Simulation summary

Task: estimate the r2SCAN result for BaEu2Si3O10 (space group P2_1/m).
Answer: mean atoms-in-molecules (AIM) basin volume for Ba 25.2 Å^3, mean atoms-in-molecules (AIM) basin volume for Eu 15.4 Å^3, mean atoms-in-molecules (AIM) basin volume for Si 2.8 Å^3 and mean atoms-in-molecules (AIM) basin volume for O 15.9 Å^3

Task: estimate the r2SCAN result for MgZrS3 (magnesium zirconium sulfide) (space group P2_1/m).
Answer: mean atoms-in-molecules (AIM) basin volume for Mg 5.8 Å^3, mean atoms-in-molecules (AIM) basin volume for Zr 12.4 Å^3 and mean atoms-in-molecules (AIM) basin volume for S 29.8 Å^3

Task: estimate the r2SCAN+rVV10 result for Ba5BiAt5 (space group C2/m).
Answer: mean atoms-in-molecules (AIM) basin volume for Ba 32.0 Å^3, mean atoms-in-molecules (AIM) basin volume for Bi 63.4 Å^3 and mean atoms-in-molecules (AIM) basin volume for At 60.5 Å^3

Task: estimate the r2SCAN result for SrY2TiN4 (space group Cmcm).
Answer: mean atoms-in-molecules (AIM) basin volume for Sr 18.0 Å^3, mean atoms-in-molecules (AIM) basin volume for Y 13.3 Å^3, mean atoms-in-molecules (AIM) basin volume for Ti 8.4 Å^3 and mean atoms-in-molecules (AIM) basin volume for N 17.4 Å^3

Q: What does r2SCAN give for intermetallic Hf2Co2Cu (space group Immm)?
A: The mean atoms-in-molecules (AIM) basin volume for Hf is 14.3 Å^3, the mean atoms-in-molecules (AIM) basin volume for Co is 15.9 Å^3 and the mean atoms-in-molecules (AIM) basin volume for Cu is 14.7 Å^3.

Task: estimate the r2SCAN result for intermetallic Y3Ir2AuZn3 (space group P-62m).
Answer: mean atoms-in-molecules (AIM) basin volume for Y 14.8 Å^3, mean atoms-in-molecules (AIM) basin volume for Ir 27.9 Å^3, mean atoms-in-molecules (AIM) basin volume for Au 25.8 Å^3 and mean atoms-in-molecules (AIM) basin volume for Zn 16.3 Å^3

Task: estimate the r2SCAN result for intermetallic La2Mg4RhPd (space group Amm2).
Answer: mean atoms-in-molecules (AIM) basin volume for La 26.6 Å^3, mean atoms-in-molecules (AIM) basin volume for Mg 12.5 Å^3, mean atoms-in-molecules (AIM) basin volume for Rh 42.9 Å^3 and mean atoms-in-molecules (AIM) basin volume for Pd 40.9 Å^3

Task: estimate the r2SCAN result for barium stannate (space group P2_1/c).
Answer: mean atoms-in-molecules (AIM) basin volume for Ba 22.7 Å^3, mean atoms-in-molecules (AIM) basin volume for Sn 10.6 Å^3 and mean atoms-in-molecules (AIM) basin volume for O 14.1 Å^3

Q: What does r2SCAN give for NaPbF3 (sodium lead fluoride) (space group R3c)?
A: The mean atoms-in-molecules (AIM) basin volume for Na is 7.9 Å^3, the mean atoms-in-molecules (AIM) basin volume for Pb is 23.3 Å^3 and the mean atoms-in-molecules (AIM) basin volume for F is 15.9 Å^3.

Task: estimate the r2SCAN result for Ag3In2(AsO4)3 (space group C2/c).
Answer: mean atoms-in-molecules (AIM) basin volume for Ag 18.6 Å^3, mean atoms-in-molecules (AIM) basin volume for In 11.8 Å^3, mean atoms-in-molecules (AIM) basin volume for As 7.7 Å^3 and mean atoms-in-molecules (AIM) basin volume for O 13.8 Å^3

Q: What does r2SCAN give for intermetallic BaAu11Sn (space group C2/m)?
A: The mean atoms-in-molecules (AIM) basin volume for Ba is 23.9 Å^3, the mean atoms-in-molecules (AIM) basin volume for Au is 20.2 Å^3 and the mean atoms-in-molecules (AIM) basin volume for Sn is 17.5 Å^3.

Q: What does r2SCAN give for intermetallic Au2TiSn (space group P4/mmm)?
A: The mean atoms-in-molecules (AIM) basin volume for Au is 21.2 Å^3, the mean atoms-in-molecules (AIM) basin volume for Ti is 11.2 Å^3 and the mean atoms-in-molecules (AIM) basin volume for Sn is 19.9 Å^3.